Simulation summary

A Si-on-Al substitution (Si_Al) in theta-aluminum oxide (charge 0, spin 1/2, on the Al site with 4 O at a mean 1.77 Å, about C1 symmetry, nucleus: Al with 6 O at 1.86 to 2.00 Å, 3.29 Å from the atom with the most spin) was studied in DD-PBE0 on HSE06 geometries (remark: this charge is never the stable one), where its ²⁷Al quadrupolar coupling constant equals 2.60 MHz and its ∫(ρ↑ − ρ↓) dV over the atom's Voronoi cell equals 0.010 electrons.
Within DD-PBE0 on HSE06 geometries, an Os-on-Al substitution (Os_Al) in aluminum nitride (AlN) (charge 0, spin 1/2, about Cs symmetry, nucleus: Al with 4 N at 1.88 to 1.90 Å, 3.15 Å from the atom with the most spin, mean of 2 alike) is found to have a ²⁷Al quadrupolar coupling constant of -1.83 MHz and a ∫(ρ↑ − ρ↓) dV over the atom's Voronoi cell of 0.007 electrons.